When an Ir atom (in C6H8Ir; bonded to 4 C, and to O of the surface) of the adsorbed product of the step O-H* + Ir(MeCp)(chd) → O-Ir(chd)* + MeCpH (chd = 1,3-cyclohexadiene) on α-cristobalite SiO2(101) with 4.9 single silanols per nm² (coverage 0.61 per nm²) is calculated with r²SCAN ΔSCF on r²SCAN+rVV10 geometries (remark: not checked against measurements; the product may have lower forms; less sure for a transition metal in a compound), the core-level Ir 4f7/2 binding-energy shift (relative to Ir bonded to 9 C in gaseous Ir(MeCp)(chd)) is 0.59 eV, the initial-state part of the Ir 4f7/2 shift (relative to Ir bonded to 9 C in gaseous Ir(MeCp)(chd)) is 0.87 eV and the final-state (screening) part of the Ir 4f7/2 shift (relative to Ir bonded to 9 C in gaseous Ir(MeCp)(chd)) is -0.28 eV. When a C atom (in C5H4N; bonded to H, N and C) of reacted pyridine (split into C5H4N (on O and Pt) and H (on Pt)) on Pt(111), with a quarter layer of O in fcc hollows (2×2) (coverage 0.94 per nm²) is calculated with r²SCAN ΔSCF on r²SCAN+rVV10 geometries (remark: its lab check passed, but had no case like this; other products may be lower), the C 1s binding energy (referenced to the Fermi level, calibrated to one measured line) is 284.66 eV. When the gas-phase ion-pair formation e⁻ + Zr(NCO)(NMe2)3 → Zr(NMe2)3⁺ + NCO⁻ + e⁻ is calculated with ωB97M-V//ωB97X-D3(BJ) (remark: not checked against measurements), the thermochemical threshold Eth(0 K) is 7.14 eV. We ran r²SCAN+rVV10 on a 5-layer stack of H-MoTe2 in AbA BcB CaC BcB AbA stacking (atomic planes listed from the bottom, A/B/C for anions and a/b/c for cations) (remark: not checked against measurements) and found that its change in average atomic-site electrostatic potential from layer 1 to layer 2 (numbered from the bottom up) is -45.0 mV, its sheet density of electrons donated by layer 1 to layer 2 above is 1.45 ×10¹² cm⁻², its change in average atomic-site electrostatic potential from layer 2 to layer 3 (numbered from the bottom up) is -50.2 mV, its sheet density of electrons donated by layer 2 to layer 3 above is 1.57 ×10¹² cm⁻², its change in average atomic-site electrostatic potential from layer 3 to layer 4 (numbered from the bottom up) is 50.2 mV and its sheet density of electrons donated by layer 3 to layer 4 above is -1.57 ×10¹² cm⁻².